First-principles data

HSE06@PBE gives the (010) face of Bi2Sb2Se3Te3 in Cm (4.2 Å thick film) a theoretical energy gap of 2.38 eV.